Simulation summary

Calculations on the point defect Cu_Cd in BaCdOSe in P6₃mc (1 of 8 replaced) with DFT-r2SCAN yield a theoretical widest gap near the Fermi level of 1.558 eV and a theoretical gap between filled and empty levels of 0.000 eV.
With DD-RSH-CAM, we obtain for a neutral As-on-Fe antisite in FeAsO4 in C2 (24-atom cell) a theoretical widest gap near the Fermi level of 5.667 eV, a theoretical gap between filled and empty levels of 5.667 eV, a net spin moment of the cell of 5 μB and a largest spin moment on one atom of 4.283 μB.
Calculations on In substituting for Al in Ca3Al3Si2NbO14 in P321 (1 in 6) with vdW-DF2 yield a theoretical widest gap near the Fermi level of 3.812 eV and a theoretical gap between filled and empty levels of 3.812 eV.
Calculations on a neutral S vacancy (site 1 of 4) in Cd5ZnS4Te2 in P3m1 (36-atom cell) with DFT-HSE06 yield a theoretical widest gap near the Fermi level of 0.850 eV and a theoretical gap between filled and empty levels of 0.850 eV.